DFT results

[r2SCAN+D3(BJ)-ATM] Cs1 Lu1 O2 (space group P63/mmc), cell parameters taken from RbLuO2 (remark: without LO-TO splitting): highest Γ-point phonon frequency = 533 cm-1
[AM05] Na2 Nb1 O4 Tl1 (space group I-42m) (remark: without LO-TO splitting): highest Γ-point phonon frequency = 791 cm-1